Calculated properties

Crystal	Symmetry	measured	Functional	Result
wurtzite MnO	-	MnO (manganosite, Fm-3m): density = 5.46 g/cm³	r²SCAN+U	ρ 4.43 g/cc; energy above the lowest-energy combination of other phases -57 meV atom⁻¹
LaMnSi2	Cmcm	-	revTPSS	calculated bandgap 0.00 eV